DFT results

PBEsol gives tetragonal Ti2NbN3 (space group I4/mmm) (biaxial ε∥ = +1.5%, (001) plane) a V/N of 10.0 Å^3/atom. PBEsol predicts that monoclinic MgSiO3 (magnesium metasilicate) (space group Cm) (biaxial ε∥ = +0.75%, (100) plane) has a longest Mg bond length in the first coordination shell of 2.339 angstrom and an out-of-plane strain ε⊥ for the (100) orientation of -1.651 %. r2SCAN predicts that a freestanding sheet of InCl (indium(I) chloride) has an electron affinity (EA) of 2.35 eV. WC gives a sheet of TaSnSe4 an electronic density of states near the Fermi level (within about 0.2 eV) of 0.421 states/eV per atom.